DFT-LDA run on PbAt2 (R-3m), sheet, 1 layer finished: mean electron mass = 0.19 m_e
MS2 run on USOCl2 (R3m) (remark: doubtful) finished: mean electron mass = 6.63 m_e
LDA (VWN) run on AcFBrI (R3m), nanosheet, 3-layer-thick film finished: mean electron mass = 0.51 m_e
AM05 run on ZrF4 (zirconium fluoride) (Ccce), nanosheet, 2-layer-thick film finished: mean electron mass = 2.09 m_e
WC run on Zn5TeS2Se2 (P1) finished: mean electron mass = 0.11 m_e
r2SCAN+D3(BJ) run on KC2N5H4O6 (P1) (remark: doubtful) finished: mean electron mass = 3.92 m_e
GGA-PBEsol run on Cs2KIrH6 (cesium potassium iridium hydride) (Fm-3m) finished: mean electron mass = 0.84 m_e
GGA-PBEsol run on LiLuSeS (P1) (remark: doubtful) finished: mean electron mass = 0.39 m_e
r2SCAN+D3(BJ) run on ordered GaTe0.375Se0.625 (Cm) finished: mean electron mass = 0.15 m_e
GGA-PBEsol run on BaSr3Cd4Sb4Br4 (Pm) (remark: doubtful: the gap is so narrow that the bands may be inverted) finished: mean electron mass = 0.08 m_e
GGA-PBEsol run on SrPb2Te3 (C2/m) (remark: doubtful) finished: mean electron mass = 0.15 m_e
N12-SX run on K2Li2HfSe4 (potassium lithium hafnium selenide) (C2/m) (remark: doubtful) finished: mean electron mass = 0.47 m_e
r²SCAN run on HgMg2Se2Te (P3m1) finished: mean electron mass = 0.12 m_e
TM run on CrSeI (P21/m), nanosheet, 2-layer-thick film (remark: doubtful) finished: mean electron mass = 0.52 m_e
r2SCAN+D3(BJ) run on In2Ga2SSe3 (Pm), nanosheet, 2-layer-thick film finished: mean electron mass = 0.20 m_e
rVV10 run on V2CdCl6 (vanadium cadmium chloride) (C2/m), nanosheet, 2-layer-thick film (remark: not the ground state) finished: mean electron mass = 0.61 m_e
DFT-LDA run on Cs3Rb2AuBi2 intermetallic (R-3m) finished: mean electron mass = 0.14 m_e
r2SCAN+rVV10 run on Li3Lu3SeS5 (Cm) (remark: doubtful) finished: mean electron mass = 0.43 m_e
HSE run on Al3B2P4As (Cm) (remark: doubtful) finished: mean electron mass = 0.32 m_e
rVV10 run on La2GeI2 (R-3m), nanosheet, 3-layer-thick film finished: mean electron mass = 0.25 m_e
r²SCAN run on GaBSi4P2 (I-4) (remark: doubtful) finished: mean electron mass = 0.32 m_e
GGA-PBEsol run on YTaIr2Sb2 (yttrium tantalum iridium antimonide) (Pmn21) finished: mean electron mass = 0.69 m_e
r²SCAN run on Ba2PbF6 (barium lead fluoride) (Immm) finished: mean electron mass = 0.93 m_e
GGA-PBEsol run on Ca2Ag3AuGe2S8 (P2) finished: mean electron mass = 0.57 m_e
r²SCAN run on SrCa2N2 (strontium calcium nitride) (P-3m1) finished: mean electron mass = 0.28 m_e
DFT-LDA run on ordered In0.25Ga0.75Se (Cm), nanosheet, number of layers: 1 finished: mean electron mass = 0.15 m_e
r2SCAN+D3(BJ)-ATM run on Zr2I2BrCl (P1) (remark: doubtful) finished: mean electron mass = 0.92 m_e
DFT-LDA run on InAlBP3 (Pmn21) finished: mean electron mass = 0.35 m_e
r2SCAN+D3(BJ) run on MgBi2Te4 (magnesium bismuth telluride) (R-3m) (remark: doubtful) finished: mean electron mass = 0.16 m_e
SG4 run on ScTaCo2Bi2 intermetallic (Pmn21) (remark: doubtful) finished: mean electron mass = 1.40 m_e
GGA-PBEsol run on Mg3BePo4 (P-43m) finished: mean electron mass = 0.08 m_e
GGA-PBEsol run on Mg4SnSe2STe2 (Pm) (remark: doubtful) finished: mean electron mass = 0.26 m_e